Calculated properties

crystal & space group & case & functional & result \\
\hline
Ti3Mo2Si3 & Amm2 & neutral Ti vacancy (8-fold site), 32-atom cell & HSE06 & D(E) averaged from about 0.4 eV below to about 0.4 eV above E$_{F}$ 0.508 states/eV per atom \\
CaZn3Ga & I4mm & Li substituting for Ga, 1 in 5 & HISS & D(E) averaged from about 0.4 eV below to about 0.4 eV above E$_{F}$ 0.350 states/eV per atom \\
Sc$_{2}$BiSbS$_{4}$ & C2 & - & r2SCAN & D(E) averaged from about 0.4 eV below to about 0.4 eV above E$_{F}$ 0.140 states/eV per atom; Γ-point frequency of the computational cell's topmost phonon branch 355.1 cm-1 \\
intermetallic Co$_{2}$PdNi & I-4m2 & neutral Co vacancy defect (site 2 of 2), 32-atom host supercell & PBEsol & D(E) averaged from about 0.4 eV below to about 0.4 eV above E$_{F}$ 1.163 states/eV per atom; spin polarisation near the Fermi level -68.60 %; cell spin magnetic moment 34.42 μ_B; maximum local spin moment 1.878 μ_B \\
GaAl$_{2}$N$_{2}$As & P1 & neutral As vacancy defect (site 1 of 2), 24-atom host supercell & HSE12s+SOC & D(E) averaged from about 0.4 eV below to about 0.4 eV above E$_{F}$ 0.110 states/eV per atom \\
SnGeTe & P2$_{1}$/m & - & LDA & D(E) averaged from about 0.4 eV below to about 0.4 eV above E$_{F}$ 0.277 states/eV per atom \\
intermetallic Sr$_{2}$MgAg$_{3}$Bi$_{4}$ & P-4m2 & neutral Mg self-interstitial, 30-atom host supercell & TASK & D(E) averaged from about 0.4 eV below to about 0.4 eV above E$_{F}$ 0.237 states/eV per atom \\
intermetallic CuFeCoSn$_{2}$ & Pmma & - & HSE06 & D(E) averaged from about 0.4 eV below to about 0.4 eV above E$_{F}$ 0.335 states/eV per atom; spin polarisation near the Fermi level -18.29 %; maximum local spin moment 3.123 μ_B \\